DFT results

compound, symmetry, case, method, surface energy [J/m2]
AgSi26C27, F-43m, (111) face, r2SCAN, 3.3
Co7SnSi16, Fm-3m, "(331) face, spin-restricted", r2SCAN, 1.4
Co2TaGa, Fm-3m, (110) surface, r2SCAN+rVV10, 2.9
CrIr3, Pm-3m, (221) face, r2SCAN, 2.9
Sc2RuAu, Fm-3m, (110) face, r2SCAN+rVV10, 1.7
CaY2O, R-3m, (11-20) face, r2SCAN, 0.7
Hf3AlC, Cmcm, (010) face, r2SCAN, 2.1
TcFe4, Fmmm, (100) face, r2SCAN, 2.6
Cu2Ga2Se3S, C2, (101) surface, r2SCAN, 0.5
NbP, I41md, (114) surface, PBEsol, 2.7
Sc3InS, Pnma, (103) face, r2SCAN+rVV10, 1.4
AcGaN, R-3m, (10-11) face, r2SCAN, 1.1
LuOsB2, Pnma, (100) face, r2SCAN, 2.6
Cu2GaTe3, Imm2, (100) face, r2SCAN+rVV10, 0.6
Ca2RhSi2, C2/m, (20-1) face, r2SCAN, 0.6
HfNb3Al2C2, P63/mmc, (10-10) face, r2SCAN, 2.1